Within r²SCAN+rVV10 shifted to the HSE06 gap, tetragonal Tl3BeCl5 (I4/mcm) is found to have a refractive index at 589 nm (across c) of 2.09 and a refractive index at 589 nm (along c) of 2.06. monoclinic CsRb2CeCl6 (P21/c) was studied in r²SCAN+U, where its electrons per atom (filled shells, Cs 5p) equals 6.0, its band centre from the valence band top (filled shells, Cs 5p) equals -8.04 eV, its electrons per atom (filled shells, Rb 4p) equals 6.0, its band centre from the valence band top (filled shells, Rb 4p) equals -10.62 eV, its electrons per atom (filled shells, Ce 5d) equals 1.5 and its electrons per atom (filled shells, Ce 4f) equals 1.2. Within r2SCAN meta-GGA, hexagonal GdZnTl (P63/mmc) is found to have an electrons per atom (filled shells, Gd 5d) of 2.3, a band centre from the Fermi level (filled shells, Gd 5d) of -2.25 eV, an electrons per atom (filled shells, Gd 4f) of 7.0, a band centre from the Fermi level (filled shells, Gd 4f) of -5.82 eV, an electrons per atom (filled shells, Zn 3d) of 9.9 and a band centre from the Fermi level (filled shells, Zn 3d) of -7.56 eV. Within r2SCAN meta-GGA, orthorhombic CuAgAuZn2 (Cmcm) is found to have a mean Bader basin volume (Cu) of 12.3 Å³, a mean Bader basin volume (Ag) of 16.9 Å³, a mean Bader basin volume (Au) of 19.8 Å³ and a mean Bader basin volume (Zn) of 12.4 Å³. Within r2SCAN meta-GGA, hexagonal Mg2Pd3Sn3 (P63/mcm) is found to have a unscreened plasma energy of free electrons of 5.25 eV, a least unscreened plasma energy over polarisations of 5.00 eV, a lowest plasmon of 13.02 eV, a plasmonic quality −ε1/ε2 at 633 nm of 0.38, a sunlight absorbed by an opaque piece of 31 % and a daylight through a 10 nm film of 20 %. tetragonal Tl2CuMnCl6 (I4/m) was studied in r²SCAN+U, where its elastic constant (C16) equals 2.2 GPa. monoclinic YbSnI4 (P2/m) was studied in r²SCAN+rVV10, where its nearest neighbours (Yb–I) equals 3.11 Å and its nearest neighbours (Sn–I) equals 3.18 Å. Within r²SCAN+U, triclinic Bi2MnInO6 (P1) is found to have a nearest neighbours (Mn–O) of 1.93 Å, a nearest neighbours (In–O) of 2.09 Å and a nearest neighbours (Bi–O) of 2.20 Å. Within r2SCAN meta-GGA, monoclinic La4RuIn2 (P21/m) is found to have a mean Bader basin volume (La) of 27.8 Å³, a mean Bader basin volume (Ru) of 28.0 Å³ and a mean Bader basin volume (In) of 38.4 Å³. monoclinic Ba2AgAlS4 (P21/c) was studied in r²SCAN+rVV10, where its energy above hull equals 0.0 meV/atom, its cohesive energy equals 4.69 eV/atom and its density equals 4.41 g/cm³. monoclinic Cs2U2SnTe6 (C2/m) was studied in r²SCAN+rVV10, where its mean Bader charge (Cs) equals 0.78 e, its mean Bader charge (U) equals 1.76 e, its mean Bader charge (Sn) equals 0.76 e and its mean Bader charge (Te) equals -0.97 e. monoclinic C5H4AgN2O6Re (P21/c) was studied in r²SCAN+rVV10, where its bulk over shear modulus equals 3.61, its longitudinal sound speed equals 2.89 km/s, its transverse sound speed equals 1.30 km/s, its mean sound speed equals 1.46 km/s, its Debye temperature equals 189 K and its minimum lattice thermal conductivity equals 0.58 W/(m K). Within r2SCAN meta-GGA, SrCaGaSi (Amm2) is found to have a colour CIELAB (L*) of 73, a colour CIELAB (a*) of 5, a colour CIELAB (b*) of 2 and a colour CIELAB (C*) of 5. Within r2SCAN meta-GGA, tetragonal LaRh3P (I4mm) (remark: metallic, and in good metals electrons carry most of the heat) is found to have a bulk over shear modulus of 3.38, a longitudinal sound speed of 4.99 km/s, a transverse sound speed of 2.30 km/s, a mean sound speed of 2.59 km/s, a Debye temperature of 298 K and a minimum lattice thermal conductivity of 0.80 W/(m K). Within r²SCAN+rVV10 shifted to the HSE06 gap, orthorhombic TlLa2AgS4 (Cmcm) is found to have a refractive index at long wavelengths of 2.53, an electronic permittivity of 6.39, a refractive index at 589 nm of 2.72, a birefringence at long wavelengths of 0.050, a birefringence at 589 nm of 0.055 and an onset of direct absorption at 1 per μm of 3.15 eV. Within r2SCAN meta-GGA, tetragonal Sc2MnZn (P4/mmm) is found to have a magnetisation of 0.44 T and a spin polarisation at Fermi level of -34 %. Within r2SCAN meta-GGA, CrMn2SnN (P4/mmm) is found to have a log moment slope with log volume of 0.81 and a hydrostatic bulk modulus of 98.8 GPa. monoclinic Lu2Zr2O7 (C2/m) was studied in r²SCAN shifted to the HSE06 gap, where its onset of direct absorption at 1 per μm equals 6.12 eV, its calculated onset above band gap equals 0.31 eV, its onset of direct absorption at 10 per μm equals 6.70 eV, its direct absorption at 589 nm equals 0.00 per μm and its efficiency of an ideal solar cell 0.5 μm thick by direct absorption equals 0.0 %. Within r2SCAN meta-GGA, orthorhombic Ba8Ag2Au3 (Cmmm) is found to have an electrons per atom (filled shells, Ba 5p) of 6.0, a band centre from the Fermi level (filled shells, Ba 5p) of -14.61 eV, an electrons per atom (filled shells, Ag 4d) of 9.9, a band centre from the Fermi level (filled shells, Ag 4d) of -5.06 eV, an electrons per atom (filled shells, Au 5d) of 9.8 and a band centre from the Fermi level (filled shells, Au 5d) of -4.65 eV. Within r²SCAN+rVV10, Ga3Te3I (Pnma) is found to have an electron mass (along b) of 0.14 m_e, an electron mass (along a) of 0.37 m_e and an electron mass (along c) of 1.1 m_e. Within r2SCAN meta-GGA, MoCrIr6 (P4/mmm) is found to have a formation energy of -0.29 eV per atom. rhombohedral PdPt2Ag (R-3m) was studied in r2SCAN meta-GGA, where its nearest neighbours (Ag–Ag) equals 2.77 Å, its nearest neighbours (Pd–Pd) equals 2.77 Å and its nearest neighbours (Pt–Pt) equals 2.77 Å. Within r2SCAN meta-GGA, tetragonal Sr2Pt3Ga4Al (P-4m2) is found to have a width of hyperbolic range of 0.00 eV and a mean interband ε2 from 800 to 2500 nm of 33. Within r2SCAN meta-GGA, tetragonal Y2Ni4Ge3Sb (P-4m2) is found to have an elastic constant (C11) of 185 GPa, an elastic constant (C12) of 81.6 GPa, an elastic constant (C13) of 103 GPa, an elastic constant (C33) of 179 GPa, an elastic constant (C44) of 47.9 GPa and an elastic constant (C66) of 45.4 GPa. orthorhombic CaPd2Zn10 (Fmmm) was studied in r2SCAN meta-GGA, where its quadrupole coupling size (Pd) equals 121 MHz and its highest NQR line (Pd) equals 36.1 MHz. Within r2SCAN meta-GGA, hexagonal HfNbNi6 (P-6m2) is found to have a mean interband ε2 from 800 to 2500 nm of 31. trigonal CaTiTeO6 (P-31c) was studied in r2SCAN meta-GGA, where its elastic constant (C11) equals 254 GPa, its elastic constant (C12) equals 123 GPa, its elastic constant (C13) equals 58.1 GPa, its elastic constant (C33) equals 119 GPa, its elastic constant (C44) equals 46.2 GPa and its elastic constant (C15) equals 14.9 GPa. Within r2SCAN meta-GGA, tetragonal Mg2Rh5SnB2 (P4/mbm) is found to have a unscreened plasma energy of free electrons of 2.76 eV, a least unscreened plasma energy over polarisations of 2.47 eV, a lowest plasmon of 16.91 eV, a sunlight absorbed by an opaque piece of 47 %, a daylight through a 10 nm film of 26 % and a width of hyperbolic range of 0.00 eV. Within r²SCAN+U, orthorhombic CaMnSiO4 (Cmcm) is found to have a field gradient Vzz (Ca) of 1.62 ×10²¹ V/m², a field gradient's asymmetry (Ca) of 0.25, a quadrupole coupling size (Ca) of 1.60 MHz, a highest NQR line (Ca) of 0.340 MHz, a field gradient Vzz (Mn) of -7.78 ×10²¹ V/m² and a field gradient's asymmetry (Mn) of 0.74. orthorhombic Ag2SO4 (Fddd) was studied in r2SCAN meta-GGA, where its bulk over shear modulus equals 6.20, its longitudinal sound speed equals 3.93 km/s, its transverse sound speed equals 1.43 km/s, its mean sound speed equals 1.63 km/s, its Debye temperature equals 203 K and its minimum lattice thermal conductivity equals 0.66 W/(m K). HfZrNiCu (Amm2) was studied in r2SCAN meta-GGA, where its electrons per atom (filled shells, Hf 5d) equals 3.1, its band centre from the Fermi level (filled shells, Hf 5d) equals -2.27 eV, its electrons per atom (filled shells, Zr 4d) equals 3.2, its band centre from the Fermi level (filled shells, Zr 4d) equals -2.13 eV, its electrons per atom (filled shells, Ni 3d) equals 8.8 and its band centre from the Fermi level (filled shells, Ni 3d) equals -2.40 eV. hexagonal CaCo6Sb4 (P-6m2) was studied in r2SCAN meta-GGA, where its volume equals 16.4 Å³ per atom.